Calculated properties

Calculations on Ti_Al in yttrium aluminum garnet (Al₅Y₃O₁₂) (substitutional site 16a, coordination number 6 with O ligands, mean bond length at the site 1.92 Å) with HSE06 yield a distance between Ti and its nearest neighbor O in the +1 charge state of 1.95 angstrom, a Ti displacement from the ideal lattice site, charge state +1 of 0.00 angstrom, a distance between Ti and its nearest neighbor O in the 0 charge state of 1.99 angstrom, a Ti displacement from the ideal lattice site, charge state 0 of 0.00 angstrom, a distance between Ti and its nearest neighbor O in the -1 charge state of 2.11 angstrom and a Ti displacement from the ideal lattice site, charge state -1 of 0.01 angstrom. Calculations on Tiᵢ in bixbyite In₂O₃ with DD-RSH-CAM (remark: this charge state isn't settled) yield a distance between Ti and its nearest neighbor O in the +4 charge state of 1.85 angstrom and a distance between Ti and its nearest neighbor O in the +3 charge state of 1.97 angstrom. Calculations on Ti_Zn in rhombohedral GaInZnO₄ (space group R3m, #160) with HSE06 yield a distance between Ti and its nearest neighbor O in the +2 charge state of 1.84 angstrom and a Ti displacement from the ideal lattice site, charge state +2 of 0.06 angstrom. With DD-RSH-CAM, we obtain for Tiᵢ in α-Al₂O₃ (remark: the guest may have taken a host atom's site) a distance between Ti and its nearest neighbor O in the +4 charge state of 1.80 angstrom and a distance between Ti and its nearest neighbor O in the +3 charge state of 1.91 angstrom. Calculations on interstitial Ti in monoclinic ZrO2 (space group P21/c) with r2SCAN (remark: this charge state isn't settled) yield a distance between Ti and its nearest neighbor O in the 0 charge state of 2.02 angstrom. Calculations on Tiᵢ in cubic Y₂O₃ (space group Ia-3, #206) with r2SCAN yield a distance between Ti and its nearest neighbor O in the +4 charge state of 1.82 angstrom, a distance between Ti and its nearest neighbor O in the +3 charge state of 2.00 angstrom, a distance between Ti and its nearest neighbor O in the +2 charge state of 2.17 angstrom and a distance between Ti and its nearest neighbor O in the +1 charge state of 2.25 angstrom. Calculations on Tiᵢ in quartz-type GeO₂ with r2SCAN yield a distance between Ti and its nearest neighbor O in the +4 charge state of 1.71 angstrom, a distance between Ti and its nearest neighbor O in the +2 charge state of 1.74 angstrom, a distance between Ti and its nearest neighbor O in the +1 charge state of 1.78 angstrom and a distance between Ti and its nearest neighbor O in the 0 charge state of 1.77 angstrom. With HSE06, we obtain for Tiᵢ in wurtzite ZnO (space group P6₃mc, #186) (remark: this charge state isn't settled) a distance between Ti and its nearest neighbor O in the +4 charge state of 1.80 angstrom and a distance between Ti and its nearest neighbor O in the +3 charge state of 1.86 angstrom. Calculations on Ti on La's site in hexagonal La2O3 (space group P-3m1) with DD-RSH-CAM yield a distance between Ti and its nearest neighbor O in the +1 charge state of 1.80 angstrom, a Ti displacement from the ideal lattice site, charge state +1 of 0.77 angstrom, a distance between Ti and its nearest neighbor O in the 0 charge state of 1.89 angstrom, a Ti displacement from the ideal lattice site, charge state 0 of 0.62 angstrom, a distance between Ti and its nearest neighbor O in the -2 charge state of 1.94 angstrom and a Ti displacement from the ideal lattice site, charge state -2 of 0.94 angstrom. With HSE06, we obtain for Tiᵢ in romarchite (SnO) a distance between Ti and its nearest neighbor O in the +2 charge state of 1.90 angstrom and a distance between Ti and its nearest neighbor O in the +1 charge state of 1.90 angstrom. Calculations on Ti on Te's site in alpha-TeO2 (space group P41212) with HSE06 (remark: this charge state isn't settled) yield a distance between Ti and its nearest neighbor O in the +3 charge state of 1.67 angstrom, a Ti displacement from the ideal lattice site, charge state +3 of 0.94 angstrom, a distance between Ti and its nearest neighbor O in the 0 charge state of 1.74 angstrom, a Ti displacement from the ideal lattice site, charge state 0 of 0.28 angstrom, a distance between Ti and its nearest neighbor O in the -2 charge state of 1.78 angstrom and a Ti displacement from the ideal lattice site, charge state -2 of 0.42 angstrom. Calculations on Ti_Be in wurtzite BeO with r2SCAN yield a distance between Ti and its nearest neighbor O in the +2 charge state of 1.79 angstrom, a Ti displacement from the ideal lattice site, charge state +2 of 0.13 angstrom, a distance between Ti and its nearest neighbor O in the +1 charge state of 1.84 angstrom, a Ti displacement from the ideal lattice site, charge state +1 of 0.22 angstrom, a distance between Ti and its nearest neighbor O in the 0 charge state of 1.95 angstrom and a Ti displacement from the ideal lattice site, charge state 0 of 0.19 angstrom. Calculations on Tiᵢ in rutile SnO₂ (space group P4₂/mnm, #136) with r2SCAN yield a distance between Ti and its nearest neighbor O in the +4 charge state of 1.89 angstrom and a distance between Ti and its nearest neighbor O in the +3 charge state of 1.94 angstrom.